Simulation summary

With HISS, we obtain for IrSrF$_6$ (space group R$\bar{3}$) a magnetic moment of 0.12 μB per atom. With LDA, we obtain for Fe$_3$VZr$_2$ (space group R$\bar{3}$m) (at a pressure of 8 GPa) (remark: doubtful: the result may owe much to the strain of another method's geometry) a magnetic moment of 0.43 μB per atom. With PBEsol, we obtain for NiCoIrTa (space group I$\bar{4}$m2) a magnetic moment of 0.21 μB per atom. Calculations on Fe$_3$Co$_2$ (space group C2/m) (-1.2% (001) biaxial strain) with optB88-vdW yield a magnetic moment of 2.21 μB per atom. With mBEEF, we obtain for CuAcTeO$_6$ (space group P312) a magnetic moment of 0.22 μB per atom. With HSE06, we obtain for CoAl (space group P6/mmm) a magnetic moment of 0.81 μB per atom. Calculations on Cd$_3$Ir$_2$Fe (space group P4/mmm) with HSE06 (remark: not the ground state) yield a magnetic moment of 0.58 μB per atom. Calculations on L10 IrMn (space group P4/mmm) (+2.25% uniaxial strain along [001]) with PBEsol+SOC yield a magnetic moment of 0.00 μB per atom. With AM05, we obtain for B19 AuTi (+0.5% (001) biaxial strain) a magnetic moment of 0.22 μB per atom. Calculations on RhIr$_2$Fe (space group I$\bar{4}$m2) (at a pressure of 2 GPa) with PBEsol yield a magnetic moment of 0.66 μB per atom. Calculations on GaFeMg (space group I4mm) with PBEsol (remark: not the ground state) yield a magnetic moment of 0.20 μB per atom. Calculations on Pt$_2$TiSe$_4$Te$_2$ (space group P$\bar{3}$m1) (under uniaxial strain of -1% in the [11$\bar{2}$0] direction) with LDA yield a magnetic moment of 0.00 μB per atom. Calculations on Ni$_2$Pt$_2$Mn (space group C2/m) with r2SCAN+rVV10 yield a magnetic moment of 1.13 μB per atom. Calculations on RhFe$_2$ (space group Fd$\bar{3}$m) with rSCAN yield a magnetic moment of 2.15 μB per atom. With optB88-vdW, we obtain for Fe$_2$Ba$_2$OSe$_2$F$_2$ (space group I4/mmm) a magnetic moment of 0.88 μB per atom. With vdW-DF-cx, we obtain for Pb$_2$Fe (space group Fmmm) a magnetic moment of 0.00 μB per atom.